Computed values

## Hg1 Li1 O4 V1 in I212121, #24
DFT (r2SCAN) results
formation energy from the elements: -1.90 eV atom⁻¹

## HfZr2Si3O12 in Fddd
DFT (r2SCAN) results
average volume per atom: 10.9 Å³/atom

## B2 F8 Mg1 in P-3m1, #164
vdW-DF-cx results
calculated electronic band gap: 8.33 eV

## Au2 Hg1 S1 Se1 in P31, #144
r2SCAN+rVV10 results
ρ: 9.28 g/cc
cohesive energy of the solid: 2.93 eV atom⁻¹

## Ba2 H1 P1 in R-3m, #166
r2SCAN+rVV10 results
net magnetization: 0.00 μB per atom

## F3 K1 Nb1 O1 in P4mm, #99
DFT-PBEsol results
formation energy from the elements: -2.69 eV atom⁻¹

## Fe1 Li1 Sc1 Se3 in P6322, #182
r2SCAN+rVV10 results
net magnetization: 0.00 μB per atom

## I2 La3 N5 Ti2 in Cmmm, #65
r2SCANh results
calculated direct gap Eg^dir: 2.09 eV
ρ: 5.64 g/cc
energy above the lowest-energy combination of other phases: -109 meV per atom

## Fe1 Zn2 in P4/mmm, #123
DFT-PBE results
max. atomic moment: 2.00 μ_B
volume magnetization μ0M: 0.00 T
abs((N_↑ − N_↓)/(N_↑ + N_↓)) at EF: 0.0 %
energy of the lowest non-ferromagnetic order relative to the ferromagnetic state: -4 meV per magnetic atom

## Cu5 I13 Ti2 in P1, #1
hybrid DFT (HSE06) results
calculated direct gap Eg^dir: 1.18 eV

## Cl3 Ir2 Rh1 Te3 in C2/m, #12
hybrid DFT (HSE06) results
calculated direct gap Eg^dir: 1.74 eV

## Fe1 Ge1 Mn2 in I4/mmm, #139
DFT (r2SCAN) results
ρ: 7.62 g/cc
energy above the lowest-energy combination of other phases: 63 meV per atom
cohesive energy of the solid: 3.83 eV atom⁻¹
N(EF): 0.34 per eV per atom

## Cl2 I1 Rb1 in Pa-3, #205
DFT (r2SCAN) results
calculated direct gap Eg^dir: 2.82 eV

## Cl6 Fr1 Ta1 in P63mc, #186
DFT (r2SCAN) results
electronic part of the relative permittivity at the r²SCAN level: 2.65

## Ca3 Ge8 K2 in R-3m, #166
DFT (r2SCAN) results
average volume per atom: 32.7 Å³/atom

## Ge1 Te3 Tl4 in I4/mcm, #140
DFT-PBE results
formation energy from the elements: -0.19 eV atom⁻¹

## MgF2·4H2O in P21/c, #14
r2SCAN+D3 results
formation energy from the elements: -1.59 eV atom⁻¹

## La1 N1 in Fm-3m, #225
r2SCAN+rVV10 results
net magnetization: 0.00 μB per atom

## Cu1 I2 O6 in P21/m, #11
r2SCAN+rVV10 results
remark: the magnetic order is undecided
net magnetization: 0.11 μB per atom

## Cl4 Zr1 in P2/c, #13
r2SCAN+rVV10 results
formation energy from the elements: -2.16 eV atom⁻¹
measured: formation enthalpy = -980.52 kJ/mol (polycrystal, 298.15 K, chlorination calorimetry)

## Na1 S2 Y1 in R-3m, #166, compare: mixture
RPBE against the same mixture results
ΔE_RPBE vs. competing-phase mixture: -172 meV per atom

## layered perovskite Sr2RuO4 in I4/mmm
DFT-PBE results
ρ: 5.83 g/cc
energy above the lowest-energy combination of other phases: -6 meV per atom
cohesive energy of the solid: 5.30 eV atom⁻¹
N(EF): 0.47 per eV per atom
measured: density = 5.911 g/cm³ (K2NiF4 type)

## F4 O3 S2 in R3, #146
r2SCAN+D4 results
average volume per atom: 15.1 Å³/atom

## Cs4PbSBr4 in Pmm2
r2SCAN+rVV10 results
average volume per atom: 36.4 Å³/atom